Computed values

| formula | symmetry | system | functional | work function φ [eV] |
|---|---|---|---|---|
| YPd2Ga | Pnma, #62 | (100) slab, d_slab = 10.9 Å | PBEsol | 4.4 |